Calculated properties

r²SCAN+rVV10 predicts that monoclinic (P21/c) HfO2 with Gd on 12.5% and Ce on 6.25% of cation sites and compensating vacancies on 3.12% of O sites (no applied stress, one SQS realization with cell contents Hf26Gd4Ce2O62) has a mean Born dynamical charge of Gd of 3.99 e, a mean Born dynamical charge of Hf of 5.11 e, a mean Born dynamical charge of Ce of 5.29 e and a mean Born dynamical charge of O of -2.57 e.
HSE06 (partly with r²SCAN force constants) + T-matrix and Boltzmann transport predicts that a lanthanum substitutional on gallium in zinc-blende GaP (neutral charge state, defect density 1×10²⁰ cm⁻³) (remark: the same calculation in r2SCAN missed its lab check; from a small supercell, whose images affect the defect strongly) has an average mass-only phonon-defect scattering rate at 0.5 THz of 0.0091 ns⁻¹, an average mass-only phonon-defect scattering rate at 1 THz of 0.19 ns⁻¹, an average mass-only phonon-defect scattering rate at 1.5 THz of 1.6 ns⁻¹, an average mass-only phonon-defect scattering rate at 2 THz of 14 ns⁻¹ and an average mass-only phonon-defect scattering rate at 3 THz of 41 ns⁻¹.
r²SCAN+rVV10 gives wurtzite-type Al0.67Sc0.33N substituted with beryllium on 18.8% of the cation sites and compensating nitrogen vacancies on 6.25% of the nitrogen sites (no applied stress, one SQS realization with cell contents Al23Sc16Be9N45) (remark: not checked against measurements) a cell length a of 3.300 Å and a c lattice parameter of 4.757 Å.
binary-encounter-Bethe (BEB) theory on Hartree-Fock orbitals with an ωB97M-V threshold predicts that gaseous SiH3(OSiMe3) (name: (trimethylsiloxy)silane) (remark: not checked against measurements) has an electron-impact TICS at 100 eV of 16.5 Å², an electron-impact TICS at 200 eV of 12.9 Å², an electron-impact TICS at 500 eV of 7.51 Å² and an electron-impact TICS at 1000 eV of 4.53 Å².
PBEsol on HSE06 geometries predicts that a platinum substitutional on gallium in ZnGaInO4 (space group P2/m) (Ga and Zn ordered in rows, charge +2, spin 1/2, about C1 symmetry, nucleus: Ga with 5 O at 1.85 to 2.17 Å, 3.42 Å from the atom with the most spin) has a CQ(⁶⁹Ga) of 20.7 MHz and a net unpaired spin inside the atomic Voronoi polyhedron of 0.009 electrons.
r²SCAN+rVV10 gives a single Cu adatom on a coherently strained Ti bilayer on a substrate of Ta(110) (remark: not checked against measurements; the added element's arrangement is assumed) a hopping diffusion barrier E_hop along the lowest-barrier direction of 0.134 eV.
r²SCAN+rVV10 gives the reaction MoCl5 → MoCl4* + Cl* at a full inhibitor layer of butylphosphonic acid (bound by BuPO3H2 → PC4H10O3* + ½ H2; 5.4 per nm²) on bare W(110) (1.48 nm² cell) (remark: an unconfirmed saddle) a Bader charge on the reacting W atom in the transition state of 0.01 e, a Bader charge on the reacting Mo atom in the transition state of 1.79 e and a Bader charge on the reacting Cl atom in the transition state of -0.73 e.
r²SCAN+rVV10 on rev-vdW-DF2 geometries gives an ordered monolayer of the carboxylic acid C3H6O2 (R-COOH → RCOO* + ½ H2, R = ethyl) on bare Mo(110) (remark: this kind of calculation missed its lab check; at one density or more, a carboxylate has bent over, and binds through its carbon too) a SAM packing density with the lowest energy per adsorbate (3.58 vs 4.09 vs 4.77) of 3.58 molecules/nm².